Simulation summary

Formula & Case & Theory & Remark & Mean adsorption energy per adsorbate (negative if bound) (14.9 per nm²) [eV] \\
\hline
CO/θ-CuAl2(101) (Al/Cu-terminated) & slab cell with a surface area of 1.41 nm² & r2SCAN+rVV10//rev-vdW-DF2 & not checked against measurements; the surface itself rearranges; at best metastable in rev-vdW-DF2 & -0.66 \\